DFT results

r2SCAN meta-GGA predicts that Ti3In [Pm-3n] has a density of 5.94 g/cm^3, a formation energy ΔE_cp relative to the most competing phases of 18 meV/atom, an atomisation energy per atom of 4.29 eV/atom and a DOS(E_F) of 1.12 per eV per atom.
r2SCAN+rVV10 predicts that a film of KMgF3(100) on Ba2OTe(001) has a work of separation of 0.378 J/m², a shortest film–substrate distance of 2.86 Å and an interface dipole potential step ΔV of -0.205 eV.